## wurtzite AlN (space group P6_3mc), C interstitial defect, charge +2
r2SCAN results
N Bader charge (one atom, 1.2 Å from the defect center): -1.88 e
Al Bader charge (one atom, 1.9 Å from the defect center): 2.42 e
Al Bader charge (one atom, 2.5 Å from the defect center): 2.39 e
average net Bader charge of 2 aluminum atoms at a distance of 2.6 Å from the defect centre: 2.39 e
average net Bader charge of 3 nitrogen atoms at a distance of 2.6 Å from the defect centre: -2.33 e
average net Bader charge of 6 nitrogen atoms at a distance of 3.2 Å from the defect centre: -2.39 e

## bare β-Si3N4 (0001) surface, surface N atom (bonded to 2 Si, and to C of the adsorbate; 0.4 Å below the adsorbate-free surface's top heavy atom) beside intact adsorbed CO, coverage 0.67 per nm²
r²SCAN on r²SCAN+rVV10 geometries results
remark: the surface is metastable, as it has a lower form; less sure, as electrons probably drifted into a level that the hole pulls down
final-state Bader charge of N, including the core-hole charge: -1.53 e

## OH-terminated α-cristobalite SiO2(101) bearing 4.9 single Si–OH groups per square nanometer, N atom (in C10H23MoN3; bonded to C and Mo; accepting an H bond from O; one of 2 alike) of the adsorbed product of the step O-Mo(NtBu)2(NMe2)* + O → O-Mo(NtBu)2(NMeCH2)* + OH (earlier: Mo(NtBu)2(NMe2)2 binds at O-H and loses NMe2 as HNMe2), coverage 0.61 per nm²
r²SCAN on r²SCAN+rVV10 geometries results
remark: the product may have lower forms
ground-state Bader charge of N: -1.16 e
final-state Bader charge of N, including the core-hole charge: -1.10 e
increase in the adsorbate's Bader electron population with the core hole (an overestimate of the charge transfer): 0.18
highest minus lowest initial-state N 1s core-level shift (CLS) among like atoms: 0.07 eV

## m-HfO2, H interstitial defect next to a N interstitial defect, charge +2, atom: N with 1 H at 1.03 Å, 2 O at 1.44 to 1.45 Å and 3 Hf at 2.45 to 2.93 Å, part of the defect
r2SCAN results
ground-state Bader charge of N: -0.17 e

## Si2N2O (space group Cmc2_1), P-on-Si substitution, charge -1, atom: N with 2 Si at 1.73 to 1.74 Å and 1 P at 1.76 Å, 1.7 Å from the defect
r2SCAN results
ground-state Bader charge of N: -2.21 e
N Bader charge variation ΔQ with respect to the perfect lattice: 0.10 e

## wurtzite GaN (space group P63mc), As on N's site next to B on Ga's site, charge 0
r2SCAN results
average net Bader charge of 3 nitrogen atoms at a distance of 2.1 Å from the defect centre: -1.74 e
average net Bader charge of 2 gallium atoms at a distance of 2.8 Å from the defect centre: 1.40 e
Ga Bader charge (one atom, 2.9 Å from the defect center): 1.42 e
Ga Bader charge (one atom, 3.0 Å from the defect center): 1.61 e
average net Bader charge of 4 gallium atoms at a distance of 3.2 Å from the defect centre: 1.61 e
N Bader charge (one atom, 3.2 Å from the defect center): -1.61 e

## bare C54-phase TiSi2(001), N atom (bonded to 2 Si and 3 Ti of the surface) of reacted NF3 (split into N (on Si and Ti), F (on Si) and 2 × F (on Ti)), coverage 0.64 per nm²
r²SCAN on r²SCAN+rVV10 geometries results
remark: the thin slab distorts; the surface is metastable, as it has a lower form; other products may be lower
ground-state Bader charge of N: -2.20 e
final-state Bader charge of N, including the core-hole charge: -1.73 e
increase in the adsorbate's Bader electron population with the core hole (an overestimate of the charge transfer): 0.54

## clean Rh(111), N atom (in C4H12N2Si; bonded to 2 C and Si) of reacted SiH2(NMe2)2 (split into C4H12N2Si (on Rh) and 2 × H (on Rh)), coverage 1.01 per nm²
r²SCAN on r²SCAN+rVV10 geometries results
remark: other products may be lower
ground-state Bader charge of N: -1.55 e
final-state Bader charge of N, including the core-hole charge: -1.33 e
increase in the adsorbate's Bader electron population with the core hole (an overestimate of the charge transfer): 0.76

## bare TiN(100) surface, surface N atom (bonded to 5 Ti, and to Hf of the adsorbate; 0.1 Å above the adsorbate-free surface's top heavy atom) beside the adsorbed product of the step HfCl4 → HfCl3* + Cl*, coverage 0.86 per nm²
r²SCAN on r²SCAN+rVV10 geometries results
remark: the program warned about the relaxation's electronic state; the product may have lower forms
ground-state Bader charge of N: -1.88 e
final-state Bader charge of N, including the core-hole charge: -1.55 e

## clean Ru(0001), N atom (bonded to 2 C and Si, and to Ru of the surface; one of 2 alike) of intact adsorbed SiMe2(NMe2)2, coverage 0.99 per nm²
r²SCAN on r²SCAN+rVV10 geometries results
ground-state Bader charge of N: -1.43 e
final-state Bader charge of N, including the core-hole charge: -1.30 e
increase in the adsorbate's Bader electron population with the core hole (an overestimate of the charge transfer): 0.49

## clean amorphous InGaZnO4, N atom (bonded to 2 C and Sn, and to Ga of the surface) of intact adsorbed Sn(NMe2)4, coverage 0.86 per nm²
r²SCAN on r²SCAN+rVV10 geometries results
remark: one small patch, and a learned potential made the glass
ground-state Bader charge of N: -1.24 e
final-state Bader charge of N, including the core-hole charge: -1.19 e
increase in the adsorbate's Bader electron population with the core hole (an overestimate of the charge transfer): 0.26